PBEsol run on monoclinic La2Ni3PdAu3 (Cm) finished: electronic density of states near the Fermi level (within about 0.4 eV) = 0.567 states/eV per atom
PBEsol run on monoclinic CoNiInSb (P21) finished: Debye temperature from elastic constants = 188.8 K
LDA run on trigonal Pb2SnS2Te (P3m1), neutral S self-interstitial, 36-atom supercell, elemental reference states (remark: doubtful: it includes the strain energy of another functional's geometry) finished: formation energy E_f = -0.06 eV
MS-PBEl run on (11-20)-oriented hexagonal LaPdSi surface (P63/mmc), film thickness 6.3 Å finished: work function Φ = 3.32 eV
MACE-MPA-0 (machine-learned potential) run on trigonal SrYZn2Ga2 (P-3m1) finished: V/N = 22.7 Å³/atom
mTASK run on Ba2Mg2PbGe (Imma) finished: electronic density of states near the Fermi level (within about 0.4 eV) = 0.037 states/eV per atom
HSE06 run on Ti2TaFe (P4/mmm), neutral C interstitial, 32-atom cell finished: electronic density of states near the Fermi level (within about 0.4 eV) = 0.467 states/eV per atom
HSE06 run on monoclinic GaAl5As3Sb3 (Pm), neutral Sb-on-Ga antisite defect, 48-atom simulation cell finished: mean outward relaxation of the nearest neighbours around the defect = 0.258 Å, maximum atomic displacement in the host lattice = 0.413 Å
r2SCAN run on (010)-oriented monoclinic Ca2Fe2Ge2N surface (C2/m), film thickness 9.8 Å finished: surface energy = 1.61 J m-2
r2SCAN+SOC run on tetragonal Ca2Pd3Sb4 (I4/mmm), neutral Sb-on-Pd antisite defect (site 3 of 3), 36-atom supercell, elemental reference states (remark: doubtful: it includes the strain energy of another functional's geometry) finished: formation energy E_f = 2.48 eV
HSE06 run on Ga6P3AsSb2 (P3m1), neutral Ga vacancy (site 1 of 6), 36-atom cell finished: theoretical HOMO-LUMO energy gap ΔEHL = 0.000 eV
MACE-MPA-0+D3(BJ) (machine-learned potential) run on orthorhombic vanadium(IV) oxyfluoride (VOF2) (Imm2), nanosheet, 3L finished: cleavage energy Ecl = 0.27 J m-2
PBEsol run on wurtzite MgS (P63mc), (11-20) surface, 6.0 Å film finished: theoretical lowest direct band-gap energy E_dir = 3.240 eV
r2SCAN run on Sr2MgRhO6 (R-3), S substituting for O, 1 in 18 (remark: not the ground state) finished: cell length a = 5.619 Å, lattice parameter c = 13.89 Å, doped-site bond distance d_avg, averaged over the 2 nearest neighbours = 2.370 Å, volume change per atom = 4.169 %
r2SCAN+SOC run on trigonal Hf3Rh2In3 (P31m) finished: electronic density of states near the Fermi level (within about 0.4 eV) = 0.414 states/eV per atom
LDA run on (100)-oriented tetragonal TaMnPt2 surface (I4/mmm), film thickness 3.9 Å finished: work function Φ = 5.04 eV
PBEsol run on (001)-oriented tetragonal Zr5Se4 surface (I4/m), film thickness 7.2 Å finished: surface energy = 1.41 J m-2
r2SCAN+D3(BJ) run on monoclinic MoVS3Se (Cm), nanosheet, 2L finished: theoretical electronic band gap = 0.00 eV
HISS run on (110)-oriented cubic ThIrBi surface (F-43m), film thickness 4.8 Å finished: theoretical lowest direct band-gap energy E_dir = 0.820 eV
r2SCAN run on Zr4ZnN3 (P63/mmc), Mg substituting for Zn, 1 in 6 finished: electronic density of states near the Fermi level (within about 0.4 eV) = 0.387 states/eV per atom
r2SCAN run on orthorhombic CaMgZn2Se4 (Amm2) finished: formation energy from the elements = -1.21 eV per atom
PBEsol run on monoclinic La2Pd5PtSi (Cm) finished: V/N = 18.1 Å³/atom
PBEsol run on GeSi7C2 (R3m), neutral C vacancy (next to 3 Ge and 1 Si), 30-atom cell finished: electronic density of states near the Fermi level (within about 0.4 eV) = 0.197 states/eV per atom
PBEsol+D3 run on GaAl2P3 (P3m1), neutral P vacancy (next to 1 Al and 3 Ga), 24-atom cell (remark: doubtful: the moment doesn't fit the electron count, so bands are partly filled on this k-mesh) finished: theoretical largest energy gap near the Fermi level = 0.243 eV, theoretical HOMO-LUMO energy gap ΔEHL = 0.000 eV
r2SCAN+rVV10 run on WOBr2I2 (C2/m) finished: cell length a = 13.22 Å, unit-cell parameter b = 3.773 Å, lattice parameter c = 9.173 Å
r2SCAN run on tetragonal rubidium copper trifluoride (RbCuF3) (P4/mbm) finished: cell length a = 5.924 Å, lattice parameter c = 3.966 Å
LDA run on ZrMoSe4, As substituting for Se (next to 2 Mo and 1 Zr) in a sheet, 1 in 24 (remark: doubtful: a missing or small moment may come from starting with too little spin, or none) finished: work function Φ = 5.77 eV
LDA run on (010)-oriented monoclinic Mg3Se2Te surface (Cc), film thickness 6.5 Å (remark: doubtful: it includes the strain energy of another functional's geometry) finished: surface energy = 0.57 J m-2
PBEsol run on Ti5Se4 (I4/m), (110) surface, 6.8 Å film finished: electronic density of states near the Fermi level (within about 0.2 eV) = 0.531 states/eV per atom
r2SCAN run on rhombohedral thallium arsenic selenide (Tl3AsSe3) (R3m), neutral As vacancy, 28-atom simulation cell (remark: doubtful) finished: net spin magnetisation per cell = 0.341 μB, maximum site-projected spin moment = 0.048 μB
r2SCAN+D4 run on CuAsF5 (C2/c), sheet, 1 layer (remark: not the ground state) finished: reciprocal of the direction-averaged inverse hole effective mass = 1.461 m_e, maximum site-projected spin moment = 0.783 μB
HISS+SOC run on rhombohedral BiSbSeTe2 (R-3m), nanosheet, thickness 1 layer (remark: doubtful) finished: ionisation energy = 5.53 eV